Calculated properties

Calculations on K2RbCsBr4 (#10) with r²SCAN yield a volume of 40.5 A^3/atom. Calculations on NiIn2 (I4/mcm) with DFT-LDA yield a volume of 17.5 A^3/atom.